- BaEr2Se4 (Pnma): r2SCAN+rVV10 r.m.s. amplitude of vibration of selenium parallel to the a axis at 298 K 0.093 Å, √⟨u_b²⟩ of Se at 298 K 0.087 Å, rms displacement of Se along c at 298 K 0.094 Å
- Ni2PdO4 (Cmmm): r2SCAN+U atomic volume 10.7 Å³ per atom
- TaRhGe (F-43m), T/K = 300: r²SCAN cutoff frequency for 50% of the phonon heat transport 75 cm^-1, cutoff frequency for 90% of the phonon heat transport 156 cm^-1
- Bi2SnSe4 (R-3m), electrons: HSE06 with spin–orbit coupling thermopower at 900 K for a doping level of 1e+18 cm⁻³ 21 μV K⁻¹, thermopower at 900 K for a doping level of 1e+19 cm⁻³ -38 μV K⁻¹, thermopower at 900 K for a doping level of 1e+20 cm⁻³ -110 μV K⁻¹
- BaAl2Si2 (Pnma), hole carriers: HSE06 with spin–orbit coupling thermopower at 900 K for a doping level of 1e+18 cm⁻³ -10 μV K⁻¹, thermopower at 900 K for a doping level of 1e+19 cm⁻³ -7 μV K⁻¹, thermopower at 900 K for a doping level of 1e+20 cm⁻³ 21 μV K⁻¹, thermopower at 900 K for a doping level of 1e+21 cm⁻³ 69 μV K⁻¹
- Sm3Au3Bi4 (I-43d): r2SCAN+rVV10 highest phonon frequency ω_max 147 cm^-1, mean vibrational frequency 89 cm^-1, Debye temperature from the mean phonon frequency 170 K, largest phonon band gap 0 cm^-1, zero-point vibrational energy (ZPVE) 16.5 meV atom⁻¹, heat capacity per unit mass at constant volume and 298 K 0.131 J/g·K
- Sr2HfO4 (P42/ncm), T/K = 300: r²SCAN lattice thermal conductivity along the a axis within a single 100 nm grain 2.3 W/mK, κL along b in a single 100 nm grain 2.3 W/mK, c-axis κph within one 100 nm crystallite 1.4 W/mK
- La4N2Te3 (C2/m), T/K = 600: r2SCAN+rVV10 median group speed of heat-carrying modes in the direction of best heat conduction 1.3 km/s, median relaxation time τ of the heat carriers in the direction of maximum thermal conductivity 3.2 ps
- Ba2AlSbSe5 (Cmc21): r2SCAN+rVV10 averaged Ba self-IFC 70 N/m, averaged Al self-IFC 150 N/m, averaged Sb self-IFC 95 N/m, averaged Se self-IFC 86 N/m
- Tl2MoO4 (C2): r²SCAN formation enthalpy -1.68 eV per atom
- BiInTe (Pnma): r2SCAN with spin–orbit coupling (remark: The undoped crystal's own electrons and holes change the coefficient by 10 μV/K or more up to 10¹⁹ per cm³ at 600 K and up to 10²⁰ at 900 K, and the second set's often at heavier doping and lower temperature too. Those values, of which some even have their sign reversed, hang on the gap, and on giving electrons and holes the same relaxation time. r2SCAN usually makes a gap too narrow. HSE06 gives these bands a gap of 0.37 eV) intrinsic carrier concentration at 300 K 5.2e+16 cm⁻³, intrinsic carrier concentration at 600 K 2.7e+18 cm⁻³, intrinsic carrier concentration at 900 K 1.4e+19 cm⁻³
- kilchoanite (tricalcium disilicate), n-type carriers: r2SCAN with spin–orbit coupling maximum S²σ/τ at 300 K 2.9 ×10¹⁰ W/(m K² s), maximum S²σ/τ at 600 K 7.9 ×10¹⁰ W/(m K² s), maximum S²σ/τ at 900 K 13 ×10¹⁰ W/(m K² s)
- Sr2Zn17 (R-3m), Sr 3d core level, reference: strontium, in space group 225: r²SCAN binding energy EB (EF = 0) 132.37 eV, core-level shift -1.83 eV, core-level shift in the initial-state approximation -1.92 eV, final-state relaxation component of ΔBE 0.10 eV
- Hf2ZrNi4Bi4 (I-42m): r²SCAN mean energy of the longitudinal polar phonons 28 meV
- kesterite Ag2ZnSnTe4, n-type carriers: r2SCAN with spin–orbit coupling (remark: The undoped crystal's own electrons and holes change the coefficient by 10 μV/K or more up to 10¹⁸ per cm³ at 600 K and up to 10¹⁹ at 900 K, and the second set's often at heavier doping and lower temperature too. Those values hang on the gap, and on giving electrons and holes the same relaxation time. r2SCAN usually makes a gap too narrow. HSE06 gives these bands a gap of 0.69 eV) thermopower at 600 K for a doping level of 1e+18 cm⁻³ -281 μV K⁻¹, thermopower at 600 K for a doping level of 1e+19 cm⁻³ -231 μV K⁻¹, thermopower at 600 K for a doping level of 1e+20 cm⁻³ -120 μV K⁻¹, thermopower at 600 K for a doping level of 1e+21 cm⁻³ -53 μV K⁻¹
- In2AlAsSe3 (Cm): HSE06 with spin–orbit coupling intrinsic carrier concentration at 900 K 9.3e+15 cm⁻³